Q: What does phonons at Γ and the response to a field (r2SCAN+rVV10) give for CaPb4Se5 (space group I4/m) (temperature: 600, bands: hse06, carriers: electrons, doping: 19)?
A: The total (electronic + ionic) dielectric constant passed to AMSET is 75.5 and the effective POP energy is 19 meV.

Task: estimate the phonons at Γ and the response to a field (r2SCAN+rVV10) result for tetragonal ordered Ga0.5Al0.5Sb (space group I-42d, No. 122) (temperature: 300, bands: hse06, carriers: electrons, doping: 19).
Answer: total (electronic + ionic) dielectric constant passed to AMSET 13.4 and effective POP energy 31 meV

Task: estimate the phonons at Γ and the response to a field (r2SCAN) result for orthorhombic Sc3Hf2Pt2Au3Sn5 (space group Imm2, No. 44) (temperature: 300, bands: hse06, carriers: holes, doping: 19).
Answer: total (electronic + ionic) dielectric constant passed to AMSET 19.5 and effective POP energy 22 meV

Task: estimate the phonons at Γ and the response to a field (r2SCAN) result for trigonal InGa12AlN14 (space group P3, No. 143).
Answer: total (electronic + ionic) dielectric constant passed to AMSET 10.0 and effective POP energy 89 meV

Task: estimate the phonons at Γ and the response to a field (r2SCAN+rVV10) result for monoclinic As2SeS2 (space group P2_1/c, No. 14).
Answer: total (electronic + ionic) dielectric constant passed to AMSET 11.8 and effective POP energy 24 meV

Q: What does phonons at Γ and the response to a field (r2SCAN+rVV10) give for RbInSb4 (space group C2) (temperature: 600, bands: hse06, carriers: electrons, doping: 19)?
A: The total (electronic + ionic) dielectric constant passed to AMSET is 13.0 and the effective POP energy is 12 meV.

Q: What does phonons at Γ and the response to a field (r2SCAN+rVV10) give for α-ZrNI (temperature: 300, bands: hse06, carriers: electrons, doping: 18)?
A: The total (electronic + ionic) dielectric constant passed to AMSET is 15.6 and the effective POP energy is 56 meV.

Task: estimate the phonons at Γ and the response to a field (r2SCAN) result for hexagonal Ba2YMgSb3 (space group P6_3/mmc, No. 194) (temperature: 600, bands: hse06, carriers: electrons, doping: 19).
Answer: total (electronic + ionic) dielectric constant passed to AMSET 33.3 and effective POP energy 16 meV

Task: estimate the phonons at Γ and the response to a field (r2SCAN) result for monoclinic ordered Hg0.25Cd0.75Sb0.75As0.5P0.75 (space group P2_1, No. 4).
Answer: total (electronic + ionic) dielectric constant passed to AMSET 13.7 and effective POP energy 15 meV

Task: estimate the phonons at Γ and the response to a field (r2SCAN) result for monoclinic CuAuGa2Te4 (space group Pc, No. 7) (temperature: 900, bands: hse06, carriers: holes, doping: 19).
Answer: total (electronic + ionic) dielectric constant passed to AMSET 14.4 and effective POP energy 18 meV

Task: estimate the phonons at Γ and the response to a field (r2SCAN+rVV10) result for rhombohedral Ba3CaCe3ThAs8 (space group R-3m, No. 166) (temperature: 600, bands: hse06, carriers: holes, doping: 19).
Answer: total (electronic + ionic) dielectric constant passed to AMSET 29.2 and effective POP energy 24 meV

Task: estimate the phonons at Γ and the response to a field (r2SCAN) result for LiZrNiIn (space group F-43m) (temperature: 600, bands: hse06, carriers: holes, doping: 19).
Answer: total (electronic + ionic) dielectric constant passed to AMSET 31.6 and effective POP energy 29 meV

Task: estimate the phonons at Γ and the response to a field (r2SCAN) result for triclinic Y2Sc2Te3Se2S2 (space group P-1, No. 2) (temperature: 600, bands: hse06, carriers: holes, doping: 19).
Answer: total (electronic + ionic) dielectric constant passed to AMSET 31.6

Q: What does phonons at Γ and the response to a field (r2SCAN+rVV10) give for Cu2AuTaTe4 (space group P-42m) (temperature: 900, bands: hse06, carriers: electrons, doping: 19)?
A: The total (electronic + ionic) dielectric constant passed to AMSET is 9.7 and the effective POP energy is 13 meV.

Task: estimate the phonons at Γ and the response to a field (r2SCAN+rVV10) result for tetragonal SrCaPbSe3 (space group I4mm, No. 107) (temperature: 600, bands: hse06, carriers: electrons, doping: 19).
Answer: total (electronic + ionic) dielectric constant passed to AMSET 32.5 and effective POP energy 20 meV

Task: estimate the phonons at Γ and the response to a field (r2SCAN+rVV10) result for KGeSb (space group Pnma).
Answer: total (electronic + ionic) dielectric constant passed to AMSET 8.9 and effective POP energy 13 meV